Computed values

Within DFT (r2SCAN), intermetallic Sc4Rh3Ag [P4/mmm, no. 123] is found to have a spectral extent of optical hyperbolicity of 0.00 eV and an average interband dielectric loss factor ε″ over the 800–2500 nm band of 35.
intermetallic Ti2NiIr9 [P4/mmm, no. 123] was studied in DFT (r2SCAN), where its Ti-3d N(E_F) per eV per Ti atom equals 0.37, its Ni-3d N(E_F) per eV per Ni atom equals 1.38 and its Ir-5d N(E_F) per eV per Ir atom equals 0.84.
Within DFT (r2SCAN), intermetallic Mg2Ni2Zn [Immm, no. 71] is found to have a Ni 3d orbital occupancy per atom of 9.1, a nickel 3d band centre (filled states only, Fermi level at zero) of -1.63 eV, a Zn 3d orbital occupancy per atom of 10 and a zinc 3d band centre (filled states only, Fermi level at zero) of -7.28 eV.
Ba2Pt4Zn3In [P-4m2] was studied in DFT (r2SCAN), where its V_zz(Ba) equals -1.20 ×10²¹ V/m², its EFG asymmetry parameter η at the Ba site equals 0.34, its Ba quadrupolar coupling constant C_Q (absolute value) equals 6.86 MHz, its maximum barium nuclear quadrupole resonance (NQR) frequency equals 3.50 MHz, its V_zz(In) equals -0.49 ×10²¹ V/m² and its EFG asymmetry parameter η at the In site equals 0.00.
Within DFT (r2SCAN), intermetallic Hf6IrIn2 [P-62m, no. 189] is found to have a worst-axis ρ_0λ of 36.3 ×10⁻¹⁶ Ω m².
Within DFT (r2SCAN), intermetallic Ag5AuSn2 [Pbam, no. 55] is found to have a worst-axis ρ_0λ of 11.9 ×10⁻¹⁶ Ω m².
Within r2SCAN+rVV10, Cs6Au2OBr2 [C2/m] is found to have a Cs 5p orbital occupancy per atom of 6.0, a VBM-referenced center of mass of the occupied Cs 5p partial DOS of -8.66 eV, an Au 5d orbital occupancy per atom of 10, a VBM-referenced center of mass of the occupied Au 5d partial DOS of -2.40 eV, an O 2p orbital occupancy per atom of 5.4 and a VBM-referenced center of mass of the occupied O 2p partial DOS of -0.06 eV.
Within DFT (r2SCAN), TiNbPd4 [Pmmm] is found to have a V_zz(Ti) of 1.71 ×10²¹ V/m², an EFG asymmetry parameter η at the Ti site of 0.42, a Ti quadrupolar coupling constant C_Q (absolute value) of 10.2 MHz, a maximum titanium nuclear quadrupole resonance (NQR) frequency of 2.14 MHz, a V_zz(Nb) of -3.68 ×10²¹ V/m² and an EFG asymmetry parameter η at the Nb site of 0.53.